We ran r2SCAN+rVV10 on GaMe3 adsorbed on amorphous Si2N2O with 1.7 NH2, 3.4 OH and 3.4 NH per nm² (molecular adsorbate, areal density 0.85 nm⁻²) (remark: one small patch, and a learned potential made the glass; the surface is metastable, as it has a lower form) and found that its net atoms-in-molecules (Bader) charge on the adsorbate is -0.02 e and its E_vac(after adsorption) − E_vac(before adsorption) is 0.38 eV.
When a loss peak (mostly the Ge-H stretch of GeH bonded to three Si) in the infrared difference spectrum (after less before, reacting groups only, field normal to the surface, 20 cm-1 line width) of the step Cl* + H* → HCl(g) (at neighbouring atoms of two dimers in one row (Si-Cl and Ge-H)) on otherwise bare Si(001)-2×1 (simulation cell of 2.4 nm²) is calculated with r2SCAN+rVV10 (remark: not checked against measurements; this method's intensities are noisy on Si and Ge, and weak ones by twofold or more; the product may have lower forms), the loss of infrared intensity per cell, expressed as that of a single line of equal height is 17 km/mol.
When the gas-phase reaction ZrCl3(SMe) → ZrCl3 + SMe is calculated with a collision-limit estimate on ωB97M(2)//PBE0-D3(BJ) (remark: not checked against measurements), the upper-bound log10 k(p→∞) at 200 °C, with k in s⁻¹ is -20.0, the upper-bound log10 k(p→∞) at 300 °C, with k in s⁻¹ is -13.3 and the upper-bound log10 k(p→∞) at 400 °C, with k in s⁻¹ is -8.7.
When the (111)-plane intrinsic stacking fault in a random Ga₀.₇₅Al₀.₂₅P solid solution with the zinc blende structure (solute atoms not allowed to segregate) is calculated with PBEsol on r2SCAN geometries (remark: the same calculation in r2SCAN missed its lab check), the planar fault energy is 30.9 mJ/m².
When the reaction O-Si(OEt)3* → O-Si(OH)(OEt)2* + CH2=CH2 (alkene elimination; following O-H* + Si(OEt)4 → O-Si(OEt)3* + EtOH; the grafted Si is bonded to one O of the surface) on OH-terminated α-cristobalite SiO₂(101), 4.9 single SiOH/nm² (surface supercell of 1.63 nm²) is calculated with rev-vdW-DF2//r2SCAN+rVV10 (remark: not checked against measurements), the energy barrier is 1.96 eV and the reverse activation barrier measured from the adsorbed final state is 1.31 eV.
When the reaction O-H* + Ru(chd)(CO)3 → O-Ru(CO)3(chd·H)* (Ru(chd)(CO)3 = tricarbonyl(1,3-cyclohexadiene)ruthenium) on a-HfO₂ (6.7 OH/nm²) (supercell area of 1.19 nm²) is calculated with r2SCAN+rVV10 (remark: not checked against measurements; includes a surface proton's move; one patch of a glass that a learned potential made), the reaction energy with the products still adsorbed, referenced to the separated reactants is 0.65 eV.
We ran r2SCAN+rVV10 on RuO4 adsorbed on a full inhibitor layer of hexafluoroacetylacetone (enol) (bound by Hhfac + NH2* → C5HO2F6* + NH3; 1.7 per nm²) on amorphous Si₃N₄, surface groups: 4.3 NH₂/nm² + 4.3 NH/nm² (supercell area of 1.16 nm²) (remark: not checked against measurements; one patch of a glass that a learned potential made; the slab has a lower form) and found that its E_ads of the molecule (negative = bound) is -0.49 eV.
We ran PBEsol on t-Hf₀.₅Zr₀.₅O₂ (space group P42/nmc) co-doped with 12.5% Y and 6.25% Ce on cation sites plus 3.12% compensating V_O per O site (fully relaxed Hf₁₃Zr₁₃Y₄Ce₂O₆₂ supercell, one special quasi-random structure) (remark: not checked against measurements; the tetragonal cell is distorted, and is tetragonal only on average; nearer to cubic than to tetragonal) and found that its average ion-clamped dielectric constant ε_∞ is 5.39.
We ran RPBE-D3//r2SCAN+rVV10 on O₂ adsorbate on hydroxylated hexagonal wurtzite ZnO(10-10) with surface densities of 3.0 nm⁻² terminal OH, 3.0 nm⁻² bridging OH and 3.0 nm⁻² H₂O (molecular adsorbate, areal density 0.75 nm⁻²) (remark: not checked against measurements) and found that its ΔE_ads (negative means binding) is -0.13 eV.
We ran optB88-vdW//rev-vdW-DF2 on the SiCl₃OCH(CH₃)₂ adsorbate on (021)-oriented C49 TiSi₂ terminated by its Si plane (lattice constants a < c < b) (remark: the same calculation in rev-vdW-DF2 missed its lab check) and found that its binding energy to the surface (negative if bound) is -0.70 eV and its formation energy, gas references CH₄, H₂O, SiH₄, HCl and H₂ is -2.13 eV.
We ran r2SCAN on r2SCAN+rVV10 geometries on a B atom (in BH; bonded to H, and to 3 Ir of the surface) of reacted BH3 (split into BH (on Ir) and 2 × H (on Ir)) on bare Ir(111) (coverage 0.98 per nm²) (remark: other products may be lower) and found that its Bader effective charge of boron in the ground state is 1.02 e, its net Bader charge of the core-ionized boron atom, core-hole charge included is -0.33 e and its adsorbate Bader electron gain in the core-hole state (overstates charge transfer) is 1.65.
We ran r2SCAN on r2SCAN+rVV10 geometries on the reaction Al-O + H2O → Al-OH + H-O of one molecule with one Al-O bond in Al₂SiO₅ glass (reaction at the bond whose TS lies lowest of those examined) (remark: barely checked against measurements; a learned potential made the glass; probably about 0.2 eV too low, to judge by coupled cluster on molecules; the search is unsure in glasses with a metal; a higher saddle may lie on the way) and found that its energy barrier relative to the most stable pre-reaction complex at the bond is 0.53 eV.
When HfCu₂P₂ (hafnium copper phosphide) (P-3m1) (r2SCAN-relaxed structure) is calculated with r2SCAN + spin-orbit coupling, the G/A (ballistic) across (0001) is 0.182 ×10¹⁵ S/m², the G/A (ballistic) across (10-10) is 0.145 ×10¹⁵ S/m², the G/A (ballistic) across (11-20) is 0.141 ×10¹⁵ S/m² and the G/A (ballistic) across (10-11) is 0.151 ×10¹⁵ S/m².
When gaseous AlBr3 (10 Pa in a N₂ background of 100 Pa) is calculated with unimolecular rate theory on r2SCAN-D4//PBE0-D3(BJ) (remark: the same calculation in ωB97M-V missed its lab check on main-group rates), the log k upper limit (base 10, k in s⁻¹) for total one-step unimolecular decomposition at 100 °C is -41.3, the log k upper limit (base 10, k in s⁻¹) for total one-step unimolecular decomposition at 200 °C is -29.9, the log k upper limit (base 10, k in s⁻¹) for total one-step unimolecular decomposition at 300 °C is -22.6 and the log k upper limit (base 10, k in s⁻¹) for total one-step unimolecular decomposition at 400 °C is -17.4.
We ran ωB97M-V//ωB97X-D3(BJ) on the gas-phase oxidative addition Rh(EtCp) + SiH2Cl2 → Rh(SiH2Cl)(EtCp)Cl (remark: this method missed its lab check on transition metals' reaction enthalpies) and found that its ΔH_rxn at 298 K is -166.3 kJ mol⁻¹, its reaction Gibbs energy Δ_rG at 100 °C and 1 bar is -95.5 kJ mol⁻¹, its reaction Gibbs energy Δ_rG at 200 °C and 1 bar is -75.6 kJ mol⁻¹, its reaction Gibbs energy Δ_rG at 300 °C and 1 bar is -55.7 kJ mol⁻¹ and its reaction Gibbs energy Δ_rG at 400 °C and 1 bar is -35.9 kJ mol⁻¹.
When [PdCl₄]2- in aqueous media (four-coordinate square planar, total spin 0) is calculated with B3LYP-D4/C-PCM with 12 explicit outer waters, the mean length of the Pd–Cl bonds is 2.354 angstrom, the number of hydrogen bonds donated to outer-sphere water molecules is 0.00 and the number of solute–outer water hydrogen bonds with the solute as acceptor is 5.
When gaseous Ti(NEtMe)3⁻ (triplet, anion of: tris(ethylmethylamido)titanium) is calculated with B2GP-PLYP-D3(BJ)//ωB97X-D3(BJ) (remark: the singlet is spin-contaminated, so the true gap is probably about twice this), the electronic energy difference (singlet minus triplet) is 0.17 eV.
We ran r2SCAN+rVV10 on wurtzite Al₀.₇₅Sc₀.₂₅N doped with 8.33% Y on the cation sites ((0001) film, 0% biaxial strain, Al₃₂Sc₁₂Y₄N₄₈ SQS cell, homogeneous polarization switching via the h-BN-like structure) and found that its transition-state volume per cation is 21.32 Å3, its c/a (TS) is 1.391 and its theoretical E_g (at the transition state) is 1.8 eV.
We ran HSE06 on r2SCAN geometries on a Zn atom (bonded to 4 O; 3.79 Å from the defect) at an O vacancy (charge 0; the missing O was bonded to 2 In and 1 Ga; nearest metals In at 1.7 Å, In at 1.8 Å, Ga at 2.4 Å, Ga at 3.5 Å and In at 3.7 Å) in a-InGaZnO₄ (cooling rate 270 K/ps) (remark: such values missed their lab check; a learned potential made the glass; includes a lasting rearrangement of the glass) and found that its QCC C_Q for Zn-67 is 20.9 MHz.
When an O atom (bonded to 4 Zn; 3.31 Å from the defect) at an O vacancy holding two H (charge +2; as one H on metal and a hydroxyl; the missing O was bonded to 2 Ga and 1 Zn; nearest metals Ga at 1.8 Å, Ga at 1.9 Å, Zn at 2.3 Å, Zn at 2.7 Å and Zn at 3.6 Å) in non-crystalline Ga-Zn oxide of metal composition Ga:Zn = 1:2 is calculated with r2SCAN (remark: not checked against measurements; a learned potential made the glass; without the cell's charged background, about 0.2 eV higher per unit of positive charge; with the core hole its sign may differ), the initial-state O 1s binding energy relative to the average for oxygen in the defect-free film is 0.49 eV and the O 1s binding energy shift without final-state effects, relative to the same atom in the absence of the defect is 0.40 eV.
We ran optB88-vdW//rev-vdW-DF2 on the reaction Hf(N(CH3)2)4(NH)* → Hf(N(CH3)2)4* + NH* on Hf/N-terminated HfN(100) (remark: the same calculation in rev-vdW-DF2 missed its lab check; the program warned about an electronic state) and found that its energy barrier for the surface reaction from the adsorbed initial state is 1.94 eV.
We ran RPBE on Zn at the fcc Cu Σ9 (221)[1-10] symmetric tilt GB (area per solute atom of 0.77 nm²) (remark: the same calculation in r2SCAN missed its lab check) and found that its E_seg at the most favorable segregation site, relative to a substitutional site in bulk Cu (negative if bound) is -0.05 eV.
We ran r2SCAN + spin-orbit coupling on W5Si3 (I4/mcm) (remark: not checked against measurements) and found that its G/A (ballistic) across (001) is 0.398 ×10¹⁵ S/m², its G/A (ballistic) across (100) is 0.465 ×10¹⁵ S/m², its G/A (ballistic) across (110) is 0.446 ×10¹⁵ S/m², its G/A (ballistic) across (101) is 0.419 ×10¹⁵ S/m², its G/A (ballistic) across (111) is 0.429 ×10¹⁵ S/m² and its direction-averaged specific Sharvin conductance is 0.444 ×10¹⁵ S/m².
When HF + Si(NH₂)₄ → NH₃ + SiF(NH₂)₃ (in water) (undissociated species, c = 1 mol/L, pure H2O as implicit solvent only) is calculated with PBE0-D3(BJ)/SMD//B3LYP-D4 (remark: checked against only a few measurements; the continuum hydrates HF too weakly), the Gibbs free energy of reaction at 25 °C is -93.3 kJ mol⁻¹.
We ran harmonic transition-state theory on RPBE//rev-vdW-DF2 on the reaction SiCl3N(CH3)2* → SiCl2N(CH3)2* + Cl* on Si-terminated hexagonal MoSi2(10-11) (remark: the saddle is mainly another motion than the bond's breaking; the reactant is unbound in this method, so this means little) and found that its log10(k_f/s⁻¹) at 200 °C is -2.0, its log10(k_f/s⁻¹) at 300 °C is 0.2 and its log10(k_f/s⁻¹) at 400 °C is 1.8.
When the reaction Ru(PhEt)(chd)* + O* → Ru(cyclo[C(CHCH3)CHCHCHCHCH])(chd)* + OH* on Ru(0001) precovered with 5.0 O per nm² (1.59 nm² cell, PhEt: ethylbenzene, chd: 1,3-cyclohexadiene) is calculated with rev-vdW-DF2 (remark: this method missed its lab check on clean surfaces' barriers; the clean surface's cell may differ in width), the ΔE_a,app (covered − clean), with gas-phase reference states is 0.77 eV.
When the Fe–Ag pair (neutral atoms, isolated) (interaction energy as a fraction of the bare internuclear repulsion, lowest state identified) is calculated with scalar-relativistic r2SCAN (remark: not checked against measurements), the ratio of the interatomic potential to the unscreened nuclear Coulomb repulsion at 1.3 Å is 0.00252, the ratio of the interatomic potential to the unscreened nuclear Coulomb repulsion at 1.4 Å is 0.00176, the ratio of the interatomic potential to the unscreened nuclear Coulomb repulsion at 1.5 Å is 0.00117, the ratio of the interatomic potential to the unscreened nuclear Coulomb repulsion at 1.6 Å is 0.000755, the ratio of the interatomic potential to the unscreened nuclear Coulomb repulsion at 1.8 Å is 0.000255 and the ratio of the interatomic potential to the unscreened nuclear Coulomb repulsion at 2 Å is -1.21e-06.
When the 8-formula-unit perovskite SrHfO₃ cell containing 1 Sc and 1 Nb in place of Hf atoms (lowest-energy configuration found, zero stress, space group P-1, pseudocubic axes with a ≤ b ≤ c) is calculated with PBEsol (remark: not checked against measurements), the cell length a is 4.054 angstrom, the b is 4.059 angstrom, the c-axis length is 4.061 angstrom, the V_f.u. is 66.82 Å3, the average bond angle at the anions bridging octahedra is 157.2 degrees and the maximum deviation of the cell angles from 90° is 0.4 degrees.
We ran r2SCAN + transition-state theory on interstitial H in amorphous In-Ga-O with an In/Ga atomic ratio of 1/2 (sample #8, 180 atoms) (remark: a learned potential made the glass; not checked against measurements) and found that its D_H/D_D at 100 °C is 1.9, its D_H/D_D at 200 °C is 1.7, its D_H/D_D at 300 °C is 1.6 and its D_H/D_D at 400 °C is 1.5.
We ran scalar-relativistic ωB97M-V on the He–Ta pair (neutral atoms, isolated) (lowest-lying state found, classical elastic scattering, repulsive part of the interaction, vs. relative kinetic energy) (remark: not checked against measurements) and found that its transport cross section at 100 eV is 1.73 Å², its transport cross section at 300 eV is 0.897 Å², its transport cross section at 1000 eV is 0.385 Å² and its transport cross section at 3000 eV is 0.155 Å².
We ran r2SCAN on r2SCAN+rVV10 geometries on a C atom (bonded to 2 H, C and Al; C-C 1.54 Å, C-Al 1.99 Å; one of 2 alike) of intact adsorbed AlEt3 on a-Al₂O₃ (7.2 OH/nm²) (adsorption density 0.90 nm⁻²) (remark: one small patch, and a learned potential made the glass; the surface is metastable, as it has a lower form) and found that its Bader effective charge of carbon in the ground state is -0.60 e, its net Bader charge of the core-ionized carbon atom, core-hole charge included is -1.27 e and its adsorbate Bader electron gain in the core-hole state (overstates charge transfer) is 0.08.
We ran r2SCAN+rVV10 on anatase-type TiO₂ containing 1 interstitial H and 1 Ti-site Ga for every 8 formula units (lowest-energy config. found, stress σ = 0) (remark: this method missed its lab check; these methods wrongly put other TiO2 phases below rutile) and found that its E − E_rutile is 36.1 meV per formula unit.